* α-Al2O3, diffusion of interstitial Be, path: the lowest for long-range travel, charge +2: PBEsol (remark: not checked against measurements) lowest principal value of the elastic dipole difference, saddle point minus orientation-averaged ground state (positive = expansive) -5.7 eV, intermediate principal component of the activation elastic dipole, saddle point minus orientation-averaged ground state (positive if it expands the crystal) 7.6 eV, highest principal value of the activation elastic dipole tensor (saddle point minus orientation-averaged ground state, positive for expansion) 18.4 eV